[PBEsol] ZnCd7SeTe7 (Pmm2): photon energy at which the absorption coefficient reaches 10 μm⁻¹ = 2.069 eV, R(589 nm) = 31.95 %, refractive index at 589 nm = 3.519, refractive index at 193 nm = 1.238
[PBEsol] ordered In0.8Ga0.2As0.4Sb0.6 (I-4m2): lowest Γ-point phonon frequency excluding acoustic modes (imaginary reported as negative) = 31.75 cm^-1
[PBEsol] NaLi2LaP2 (P-3m1), (11-20) surface plane, 10.7 Å thick: ionization potential (IP) = 3.78 eV
[PET-OMat-S (machine-learned potential)] YPtZnAl2 (I4mm), neutral yttrium vacancy (VY), 25-site supercell, all Δμ = 0 relative to the elemental phases: formation energy E_f = 3.55 eV